First-principles data

DFT-r2SCAN gives ε-zinc hydroxide a nearest neighbours (O–H) of 0.98 Å and a nearest neighbours (Zn–O) of 1.94 Å. DFT-r2SCAN gives the rhodium selenide RhSe (space group No. 160) a mean interband ε2 from 800 to 2500 nm of 31. DFT-r2SCAN gives the Sc-Ni-Cu compound ScNi2Cu3 (space group No. 191) an interband ε2 (0.5 eV) of 138, an interband ε2 (0.75 eV) of 46, an interband ε2 (1 eV) of 28, an interband ε2 (1.25 eV) of 25, an interband ε2 (1.5 eV) of 20 and an interband ε2 (2 eV) of 18. DFT-r2SCAN predicts that Mo4Nb2Ge3C3 (space group No. 15) has a theoretical band gap of 0.00 eV. DFT-r2SCAN predicts that the titanium tantalum boride Ti2TaB (space group No. 63) has a colour CIELAB (L*) of 80, a colour CIELAB (a*) of 0.00, a colour CIELAB (b*) of 6 and a colour CIELAB (C*) of 6. DFT-r2SCAN gives the copper tin germanide Cu6SnGe (space group No. 187) a volume of 13.2 Å³/atom. r2SCAN+U gives the lithium manganese niobium oxide Li3MnNbO6 (space group No. 5) a volume of 9.8 Å³/atom. DFT-r2SCAN predicts that the lutetium yttrium oxide Lu15YO24 (space group No. 5) has a mean Bader basin volume (Lu) of 12.3 Å³, a mean Bader basin volume (Y) of 12.7 Å³ and a mean Bader basin volume (O) of 15.1 Å³. DFT-r2SCAN gives the Sr-Pt-Cu compound Sr2Pt3Cu (space group No. 166) a shear modulus of 47.5 GPa, a Young's modulus of 125 GPa, a Poisson ratio of 0.32, a density of 11.7 g/cm³, a hydrostatic bulk modulus of 112 GPa and a universal anisotropy index of 0.29. DFT-r2SCAN predicts that the scandium zirconium titanium nitride ScZr2TiN4 (space group No. 10) has a reflectance (450 nm) of 14 %, a reflectance (550 nm) of 70 %, a reflectance (633 nm) of 84 % and a reflectance (650 nm) of 85 %. DFT-r2SCAN predicts that Ta3Mn2Fe (space group P4/mmm) has a reflectance (450 nm) of 58 %, a reflectance (550 nm) of 57 %, a reflectance (633 nm) of 56 % and a reflectance (650 nm) of 56 %. DFT-r2SCAN predicts that Ba2Au4Ge3Si (space group P-4m2) has an interband ε2 (3 eV) of 11 and an interband ε2 (5 eV) of 6.5. DFT-r2SCAN predicts that the Zr-Mn-Ni compound Zr3Mn2Ni4 (space group No. 2) has a formation energy of -0.34 eV/atom. r2SCAN+rVV10 shifted to the HSE06 gap predicts that the sodium samarium chloride NaSmCl4 (space group No. 2) has a refractive index at 589 nm (at 23° from b) of 1.78, a refractive index at 589 nm (at 39° from a) of 1.80 and a refractive index at 589 nm (at 25° from c) of 1.82. r2SCAN+rVV10 gives the cesium copper arsenide Cs3Cu3As2 (space group No. 166) an electron mass (in the ab plane) of 0.64 m_e and an electron mass (along c) of 0.63 m_e. r2SCAN+rVV10 gives C7H7NO2 (space group No. 4) a mean electron effective mass of 3.00 m_e.